Pa5Zr intermetallic in C2/m, monoclinic by r2SCAN → DOS at EF with SOC 1.71 per eV per atom
NbV5C3 (niobium vanadium carbide) in C2/m, monoclinic by r2SCAN → calculated band-gap energy 0.00 eV